At the WC level, tetragonal InCd₂AgS₄ in I4̄2m, No. 121 shows a cell volume per atom of 25 Å^3/atom.

According to r2SCAN meta-GGA, cubic InAg₂Ca in Fm3̄m, No. 225 has a cell volume per atom of 21 Å^3/atom.